DFT results

formula	symmetry	functional	ΔHf [eV per atom]
Cu2RuS3	I4/mmm	r2SCAN+rVV10	-0.15